Calculated properties

## 4H-SiC, Sc–Cl defect pair (Sc(Si)–Cl(C)), polytype: 4H, defect charge: -1, total spin: 1/2, C site: hexagonal, Si site: quasi-cubic, approx. defect point group: C1
DD-PBE0 on HSE06 geometries results
net spin on all the C atoms: 0.27 electrons
net spin on all the Cl atoms: 0.03 electrons
net spin on all the Sc atoms: 0.01 electrons
net spin on all the Si atoms: 0.69 electrons